PH3/β-Si3N4(0001) (clean surface), 0.67 intact molecules per nm²
functional: HSE06-D3//r2SCAN+rVV10
remark: not checked against measurements; the surface is metastable, as it has a lower form; at best metastable, as a reacted form is lower in r2SCAN+rVV10
E_ads (negative for stable adsorption): -2.01 eV

atomic fluorine on an amorphous SiO2 surface with 4.1 OH groups per nm², coverage of 0.69 nm⁻²
functional: RPBE-D3//r2SCAN+rVV10
remark: the same calculation in r2SCAN+rVV10 missed its lab check; one small patch, and a learned potential made the glass; the surface is metastable, as it has a lower form; a bond of the surface opens
E_ads (negative for stable adsorption): -2.03 eV
ΔE_ads relative to ½ F2(g): -1.05 eV